{"compound": "RbIr2Sb2", "space_group": "I4/mmm", "system": "(001) surface, another cut", "method": "DFT-r2SCAN", "surface energy [J/m²]": 0.43}
{"compound": "(01-12)-oriented Th3CN2 surface", "space_group": "P-3m1", "method": "DFT-PBE", "surface energy [J/m²]": 0.99}
{"compound": "(001)-oriented MgBaSi surface", "space_group": "P4/nmm", "method": "r2SCAN+rVV10", "surface energy [J/m²]": 0.39}
{"compound": "(100)-oriented Sn2Pt2La surface", "space_group": "P4/nmm", "method": "DFT-r2SCAN", "surface energy [J/m²]": 0.99}
{"compound": "(111)-oriented PaLiN2 surface", "space_group": "Fm-3m", "method": "r2SCAN+rVV10", "surface energy [J/m²]": 1.11}
{"compound": "Ba3PbN", "space_group": "Pm-3m", "system": "(110) surface", "method": "r2SCAN+rVV10", "surface energy [J/m²]": 0.53}
{"compound": "(001)-oriented Co2BaGe2 surface", "space_group": "I4/mmm", "system": "a different cut", "method": "DFT-r2SCAN", "surface energy [J/m²]": 1.03}
{"compound": "LiTiON", "space_group": "P-3m1", "system": "(0001) surface", "method": "r2SCAN+rVV10", "surface energy [J/m²]": 0.17}
{"compound": "(110)-oriented B2 RuSi surface", "method": "DFT-r2SCAN", "surface energy [J/m²]": 1.68}
{"compound": "LiBaPt2Al2", "space_group": "P-3m1", "system": "(01-11) surface", "method": "r2SCAN+rVV10", "surface energy [J/m²]": 1.02}
{"compound": "Mg2In", "space_group": "Cmcm", "system": "(110) surface", "method": "DFT-r2SCAN", "surface energy [J/m²]": 0.61}
{"compound": "(110)-oriented IrPtBrCl7 surface", "space_group": "C222", "method": "r2SCAN+rVV10", "remark": "may be polar", "surface energy [J/m²]": 0.36}
{"compound": "(11-22)-oriented PtTbP surface", "space_group": "P-6m2", "method": "DFT-r2SCAN", "surface energy [J/m²]": 1.29}
{"compound": "CaLa4N4H", "space_group": "I4/m", "system": "(100) surface", "method": "r2SCAN+rVV10", "surface energy [J/m²]": 1.05}
{"compound": "(101)-oriented alpha-Pt2Si surface", "method": "DFT-r2SCAN", "surface energy [J/m²]": 1.41}
{"compound": "(10-11)-oriented Cu2La surface", "space_group": "P6/mmm", "method": "DFT-r2SCAN", "surface energy [J/m²]": 0.98}
{"compound": "ThRu3B2", "space_group": "P6/mmm", "system": "(10-11) surface", "method": "DFT-r2SCAN", "surface energy [J/m²]": 2.13}
{"compound": "(001)-oriented RhLaGe surface", "space_group": "Pnma", "method": "DFT-r2SCAN", "surface energy [J/m²]": 0.75}
{"compound": "(11-21)-oriented BaNaP surface", "space_group": "P-62m", "method": "r2SCAN+rVV10", "remark": "may be polar", "surface energy [J/m²]": 0.71}
{"compound": "(211)-oriented AcSBr surface", "space_group": "Pbca", "method": "r2SCAN+rVV10", "surface energy [J/m²]": 0.52}
{"compound": "ThTlPb4", "space_group": "P4/mmm", "system": "(001) surface", "method": "r2SCAN+rVV10", "surface energy [J/m²]": 0.43}
{"compound": "demicheleite-(Br) (BiSBr)", "space_group": "Pnma", "system": "(101) facet", "method": "r2SCAN+rVV10", "surface energy [J/m²]": 0.24}
{"compound": "(11-21)-oriented Mo5N6 surface", "space_group": "P63/mcm", "method": "DFT-r2SCAN", "surface energy [J/m²]": 2.63}
{"compound": "(110)-oriented YSbSe surface", "space_group": "I4/mmm", "method": "r2SCAN+rVV10", "surface energy [J/m²]": 0.57}